Simulation summary

Q: What does DFT-PBEsol give for intergranular diffusion of Sc along the Σ5 (310)[001] symmetrical tilt boundary in fcc Rh (remark: the same calculation in r2SCAN missed its lab check)?
A: The E_segr vs the solute in its ground-state site in bulk Rh (<0 = bound) is -0.88 eV.